DFT results

Hf2ZrTiS8 in No. 10, -1% equibiaxial strain in (001) | PBE+D3(BJ) | harmonic mean of the directional hole effective masses: 0.550 m₀ | strain energy per atom: 2.434 meV atom⁻¹ | mean in-plane stress σ_∥ (positive = tensile): -1.765 GPa
NaAgO in No. 216 | PBE | lowest zone-centre optic mode frequency (negative when imaginary): 101.3 cm⁻¹